HSE06 predicts that a (1 1 0)-oriented intermetallic Ir2Ni5Ga surface [Fmmm, orthorhombic] (film thickness 6.3 Å) has a calculated VBM–CBM gap of 0.0 eV.
HSE06 gives a (11-20)-oriented intermetallic NiAg2Cu4 surface [R3m, rhombohedral] (film thickness 6.6 Å) a calculated VBM–CBM gap of 0.0 eV.
HSEsol gives Mg6SSe5 [C2/m, monoclinic] a calculated VBM–CBM gap of 2.7 eV.
HSE06 predicts that the (100) surface of Ca2ScCu9 [C2/m] (4.1 Å film) has a calculated VBM–CBM gap of 0.0 eV.